## Y2Pt2Te5 (P2_1/m, no. 11)
r2SCAN+rVV10 results
formation energy per atom: -1.03 eV/atom

## BaFe6O10 (Fm-3)
r2SCAN+U results
formation energy per atom: -1.65 eV/atom

## Ti2VTeSe4 (P1, no. 1)
r2SCAN+rVV10 results
volumetric mass density: 5.68 g/cm^3
E_compound − E_competing phases: 26 meV atom⁻¹
E_coh per atom: 4.66 eV/atom
electronic density of states at the Fermi level N(E_F): 0.22 per eV per atom

## BaLa3Y2ScHfO12 (P1)
r2SCAN results
shear modulus μ: 73 GPa
modulus of elasticity in tension: 190 GPa